Crystal & Symmetry & System & Theory & Remark & Result \\
\hline
CrRh$_{2}$Se$_{4}$ & C2/m, #12 & (20$\bar{1}$) face, Se termination above Rh, Se and Cr & DFT-r2SCAN & - & local magnetic moment of the topmost Cr atoms 3.19 μB \\
FeNi8 & I4/mmm & (301) surface, ending in FeNi8 over FeNi8 & DFT-r2SCAN & - & local magnetic moment of the topmost Ni atoms 0.83 μB; local magnetic moment of the topmost Fe atoms 3.21 μB \\
Rb2NaMoF6 & Fm-3m & (110) surface, ending in 2 F over Rb2NaMoF2 & r2SCAN+U & - & local magnetic moment of the topmost Mo atoms 1.66 μB \\
BaCr$_{2}$(P$_{2}$O$_{7}$)$_{2}$ & P$\bar{1}$, #2 & (010) face, a half layer of Ba termination above O & r2SCAN+U & - & local magnetic moment of the topmost Cr atoms 2.35 μB \\
TmFe2O4 & R-3m & (01-15) surface, ending in Fe over O, O and Tm & DFT-r2SCAN & 4f moments left out & local magnetic moment of the topmost Fe atoms 3.19 μB \\
V2Si & Pnma & (100) surface, ending in Si over V & DFT-r2SCAN & - & local magnetic moment of the topmost V atoms 1.62 μB \\
Mg2V4O9 & C2/c & (110) surface, ending in half a plane of Mg2O3 over V2O3 & DFT-r2SCAN & - & local magnetic moment of the topmost V atoms 0.93 μB \\
C15 ScCo$_{2}$ & - & (111) face, a half layer of Co termination above Sc & DFT-r2SCAN & - & local magnetic moment of the topmost Co atoms 1.94 μB; local magnetic moment of the topmost Sc atoms 0.45 μB \\
MnSnF$_{4}$ & P$\bar{1}$, #2 & (1$\bar{1}$1) face, F termination above F and F & r2SCAN+U & - & local magnetic moment of the topmost Mn atoms 4.14 μB \\
BaLa$_{2}$FeS$_{5}$ & I4/mcm, #140 & (112) face, a half layer of Fe$_{2}$S$_{2}$ termination above S & DFT-r2SCAN & - & local magnetic moment of the topmost Fe atoms 3.18 μB \\
V5Te4 & C2/m & (100) surface, ending in Te over V & DFT-r2SCAN & - & local magnetic moment of the topmost V atoms 2.21 μB \\
monoclinic gadolinium oxyorthosilicate & - & (100) face, O termination above Gd, O and SiO & DFT-r2SCAN & - & local magnetic moment of the topmost Gd atoms 6.81 μB \\
CuSiF$_{6}$·4H$_{2}$O & P2$_{1}$/c, #14 & (001) face, FH$_{2}$ termination above FO & r2SCAN+rVV10 & - & local magnetic moment of the topmost Cu atoms 0.74 μB \\
Eu2W3O12 & C2/c & (001) surface, ending in O over WO & DFT-r2SCAN & - & local magnetic moment of the topmost Eu atoms 5.98 μB \\
Ba$_{2}$NdMoO$_{6}$ & P$\bar{1}$, #2 & (100) face, a half layer of Nd termination above O & r2SCAN+U & The ionisation energy lies outside the usual range, so it may be wrong; 4f moments left out & local magnetic moment of the topmost Mo atoms 0.46 μB \\
ZrCrSi & Pnma, #62 & (001) face, Zr termination above Si & DFT-r2SCAN & - & local magnetic moment of the topmost Cr atoms 3.25 μB \\